When TiMnIrRu (No. 216) is calculated with HSE03, the calculated band gap Eg is 0.00 eV.
When Pb3SnSe4 (No. 65) is calculated with HSE06 hybrid DFT, the calculated band gap Eg is 0.38 eV.
When VFeCoGa (No. 216) (ε_[001] = -1.6%, uniaxial) is calculated with r2SCAN meta-GGA (remark: doubtful), the calculated band gap Eg is 0.00 eV.
When vanadium(IV) fluoride (No. 14) (magnetic ordering: ferromagnetic) is calculated with TPSSh, the calculated band gap Eg is 2.33 eV.
When LaFeCuAl5 (Imm2) is calculated with SCAN, the calculated band gap Eg is 0.00 eV.
When NaAu2PO4 (No. 121) is calculated with HSE06 hybrid DFT (remark: doubtful), the calculated band gap Eg is 0.22 eV.
When bismuth oxysulphide (No. 58) ((100) plane strained biaxially by +1.5%) is calculated with r2SCANh, the calculated band gap Eg is 1.81 eV.
When LiFeHfZrO6 (No. 146) is calculated with r2SCAN meta-GGA, the calculated band gap Eg is 2.02 eV.
When Rb2PtC6N6 (P-31m) (on the lattice of K2PtC6N6) is calculated with GW (G₀W₀@HSE06), the calculated band gap Eg is 9.79 eV.
When Ba6ZnAu (No. 139) is calculated with r2SCAN+rVV10, the calculated band gap Eg is 0.00 eV.
When VSTe (No. 24) is calculated with AM05, the calculated band gap Eg is 0.00 eV.
When ordered Mg0.5Cd0.5Sn2O3 (No. 6) ((001) plane strained biaxially by -2%) is calculated with rev-vdW-DF2 (remark: doubtful: the gap is so narrow that the bands may be crossed or inverted), the calculated band gap Eg is 0.12 eV.